First-principles data

Q: What does transition-state theory on HSE06-D3(BJ)//r²SCAN+rVV10 give for the etch step (*O)3SiCl + HF(g) → (*O)2SiClF + *OH (HF breaking the Si-O back bond) on α-cristobalite SiO<sub>2</sub>(101) surface with a coverage of 4.9 Cl/nm² (A<sub>cell</sub> = 1.63 nm²) (remark: r2SCAN+rVV10 missed its lab check on barriers)?
A: The log10 of the reaction rate per free site in s⁻¹ from the gas phase at 1 Torr and 25 °C is -16.1, the log10 of the reaction rate per free site in s⁻¹ from the gas phase at 1 Torr and 250 °C is -8.2, the log10 of the reaction rate per free site in s⁻¹ from the gas phase at 1 Torr and 600 °C is -3.9 and the log₁₀ of the surface reaction rate constant k (s⁻¹) from the adsorbed state at 25 °C is -9.1.

Q: What does transition-state theory on RPBE//r²SCAN+rVV10 give for the etch step (*Si)3SiBr + MeOH(g) → (*Si)3Si(OCH3) + HBr(g) (MeOH replacing Br) on Br-terminated Si(111) (one Br per surface Si atom) (A<sub>cell</sub> = 1.15 nm²) (remark: r2SCAN+rVV10 missed its lab check on barriers)?
A: The log10 of the reaction rate per free site in s⁻¹ from the gas phase at 1 Torr and 25 °C is -59.6, the log10 of the reaction rate per free site in s⁻¹ from the gas phase at 1 Torr and 250 °C is -34.1 and the log10 of the reaction rate per free site in s⁻¹ from the gas phase at 1 Torr and 600 °C is -20.4.